- orthorhombic Ag4Al3 (Immm, orthorhombic), +2% biaxial (001) strain at constant perpendicular cell length: DFT (LDA) density of states within about 0.2 eV of the Fermi energy 0.282 states/eV per atom